DFT results

r2SCAN predicts that Ti4FeCu (P4/mmm) has a shortest Ti–Fe bond length of 2.55 Å and a shortest Ti–Cu bond length of 2.70 Å.
r2SCAN gives CrCoGe (P63/mmc) a formation energy per atom of -0.08 eV atom⁻¹.
r2SCAN predicts that Ti3GeO8 (C222) has a number of 3d electrons per titanium atom in filled states of 1.9, a band center ε_3d − E_VBM of occupied Ti states of -3.20 eV, a number of 4s electrons per germanium atom in filled states of 0.6, a band center ε_4s − E_VBM of occupied Ge states of -7.35 eV, a number of 4p electrons per germanium atom in filled states of 0.9 and a band center ε_4p − E_VBM of occupied Ge states of -4.53 eV.
r2SCAN predicts that BaCoGe2 (Cmcm) has a formation energy per atom of -0.31 eV atom⁻¹.